DFT results

At the PBEsol + non-self-consistent spin-orbit coupling on rescaled r2SCAN geometries level, a substrate-free layer, 1.75 nm thick, parallel to the (112) plane of niobium phosphide NbP (I4_1md, #109) (16 atomic layers, unlike faces with the top one Nb-terminated, 300 K, current along [11-1]) (remark: not checked against measurements; functionals differ widely on its moments) shows a ballistic-limit G/W of 2.42 G₀/nm, a ballistic Landauer conductance per cross-sectional area G/A of 0.108 ×10¹⁵ S/m², a conductance per unit cross section relative to bulk in the ballistic limit of 3.06 and a conductivity relative to bulk at the same constant relaxation time of 1.78. According to r2SCAN-D4/SMD//B3LYP-D4, the aqueous cleavage of the Si-O bond of Si-OH at a corner of the cube Si8O12, whose other corners bear H (a cluster model of SiO2) by H3PO4 (3 further explicit waters, etchant at 1 mol/L, associative path) (remark: this method missed its lab check; a structure keeps a stray imaginary mode; the vibrations don't confirm a saddle) has a ΔG(separated reactants → TS2) at 25 °C with 3 H transfers in TS2 of 69.6 kJ mol⁻¹.